Calculated properties

At the rVV10 level, W4TiC5 (P-6m2) shows a near-Fermi-level density of states (DOS, window half-width ≈ 0.2 eV) of 0.319 states/eV per atom, a spin polarisation near the Fermi level of 25.33 % and a maximum spin magnetic moment on a single atom of 0.402 μ_B.
According to revPBE0, Al2SbBi (I-42d) has a mean atomic volume of 31.0 Å³ per atom.